ordered Hf₂Ir₂CoNiAl₀.₅Ga₁.₅ (space group Fmm2); r2SCAN (remark: doubtful: it includes the strain energy of another functional's geometry); mixing energy relative to Hf₂Ir₂CoNiAl₂ and Hf₂Ir₂CoNiGa₂ in the P-4m2 structure -1.650 meV atom⁻¹